DFT results

NiPd2Pt2 (P4/mmm) / r²SCAN / K0: 218 GPa